Simulation summary

formula & space group & case & method & remark & result \\
\hline
RuCo3Ag2 & Pmmm & on the lattice of RuCo3Ni2 & MS2 & - & net magnetic moment μ 0.90 μ_B/atom \\
Li$_8$HfO$_6$ & R$\bar{3}$ & -1.2% biaxial strain parallel to (11$\bar{2}$0) & DFT-PBE & - & calculated E$_g$^dir 5.778 eV \\
GeSi5N8 & Pm & +1.5% biaxial strain in the (010) plane & PET-MAD-S 1.6 (machine-learned potential) & - & volume 11.0 Å3/atom \\
Zr$_2$WMo$_3$N$_6$ & P3m1 & -2% biaxial strain parallel to (11$\bar{2}$0) & DFT-r2SCAN & - & D(E) averaged from about 0.4 eV below to about 0.4 eV above E$_F$ 0.368 states/eV per atom; ΔE vs. the undeformed cell 18.77 meV atom⁻¹; direction-averaged in-plane stress σ$_{ip}$ (positive for tension) -14.01 GPa \\
Al$_2$CS & R3m & +1% axial strain along [1$\bar{1}$00] at fixed cross-section & DFT-PBE & - & mean nearest-neighbor separation 2.050 Å; shortest S nearest-neighbour distance 2.328 Å; longest S bond length in the first coordination shell 2.618 Å \\
NaLiLu$_2$O$_4$ & I$\bar{4}$m2 & - & DFT-PBEsol & - & Voigt–Reuss–Hill shear modulus 72.59 GPa; Hill Young's modulus E$_H$ 181.1 GPa; C$_{11}$ 279.4 GPa; C$_{12}$ 107.6 GPa; C$_{13}$ 75.12 GPa; C$_{33}$ 118.2 GPa \\
CuRuRhNiAl$_4$ & Pmm2 & - & SCAN & - & D(E) averaged from about 0.2 eV below to about 0.2 eV above E$_F$ 0.423 states/eV per atom \\
Al$_3$PAs$_2$ & Imm2 & - & LAK & doubtful & electron effective mass m* 0.34 m_e \\